Calculated properties

- thermally driven ALD of iridium on the (100) face of Ir from successive pulses of Ir(C5H7O2)(CO)₂, O₃ and H₂, doses: 10 Pa for 2 s then 100 Pa for 10 s then 100 Pa for 10 s, with 5 s purges, acac: acetylacetonate: a mean-field microkinetic model on rev-vdW-DF2 (worse than guessing on published processes) (remark: this model missed its lab check; the model has no sink for the precursor's carbon, so any that stays limits growth; no sign that the precursor is stable; the precursor may go on decomposing, so the real window may end far lower; the film may be impure; near this end, the outcome rests on a by-product's vapour pressure, which is very unsure; near this end, etching may be this functional's error) maximum ALD window temperature in a 50–400 °C scan 375 °C
- thermal ALD of Ni on Ni(111) from Ni(tmeda)Cl2, then CH3CH2I, then H2, doses: 10 Pa for 2 s then 100 Pa for 10 s then 100 Pa for 10 s, with 5 s purges, tmeda: tetramethylethylenediamine: a mean-field microkinetic model on optB88-vdW//rev-vdW-DF2 (worse than guessing on published processes) (remark: this model missed its lab check; the model has no sink for the precursor's carbon, so any that stays limits growth; no sign that the precursor is stable) maximum ALD window temperature in a 50–400 °C scan 400 °C
- thermal ALD of TiSi₂ on Si/Ti-terminated C54-TiSi₂(131) (axes a < b < c) from Ti(CH₃)Cl₃, then Si₂Cl₆, then H₂, doses: 10 Pa for 2 s then 100 Pa for 10 s then 100 Pa for 10 s, with 5 s purges: a mean-field microkinetic model on rev-vdW-DF2 (worse than guessing on published processes) (remark: this model missed its lab check; depends on steps whose barriers are unknown; growth from the precursor alone may be false; the model has no sink for the precursor's carbon, so any that stays limits growth; no sign that the precursor is stable; saturation is unsure, as dense layers rebuild the surface; rests on which adsorbates are assumed to crowd each other; the precursor may go on decomposing, so the real window may end far lower; the film may be impure; by-products leave only because the model's crowding weakens their binding) maximum ALD window temperature in a 50–400 °C scan 300 °C
- thermal Rh ALD on Rh(211) using Rh(EtCp)(chd) and O₂, doses: 10 Pa for 2 s then 100 Pa for 10 s, with 5 s purges, chd: 1,3-cyclohexadiene: a mean-field microkinetic model on optB88-vdW//rev-vdW-DF2 (worse than guessing on published processes) (remark: this model missed its lab check; every site acts as a step edge in the model; the precursor already loosens a ligand as it lands; the model has no sink for the precursor's carbon, so any that stays limits growth; no sign that the precursor is stable; crowding rests on a rough rule; saturation is unsure, as dense layers rebuild the surface) maximum ALD window temperature in a 50–400 °C scan 400 °C
- thermal ALD of copper films on Cu(111) from [Cu(acac)2] with consecutive O₂ and NH₃ exposures, doses: 10 Pa for 2 s then 100 Pa for 10 s then 100 Pa for 10 s, with 5 s purges, acac: acetylacetonate: a mean-field microkinetic model on optB88-vdW//rev-vdW-DF2 (worse than guessing on published processes) (remark: this model missed its lab check; the precursor already loosens a ligand as it lands; the model has no sink for the precursor's carbon, so any that stays limits growth; no sign that the precursor is stable; saturation is unsure, as dense layers rebuild the surface) maximum ALD window temperature in a 50–400 °C scan 350 °C
- thermal ALD of TiN on N/Ti-terminated TiN(100) from Ti(N(CH3)2)3Cp, then NH3, doses: 10 Pa for 2 s then 100 Pa for 10 s, with 5 s purges: a mean-field microkinetic model on r2SCAN+rVV10//rev-vdW-DF2 (worse than guessing on published processes) (remark: this model missed its lab check; the model lacks some of a nitride's states, so a lack of growth may be false; growth from the precursor alone may be false; the model has no sink for the precursor's carbon, so any that stays limits growth; no sign that the precursor is stable) maximum ALD window temperature in a 50–400 °C scan 400 °C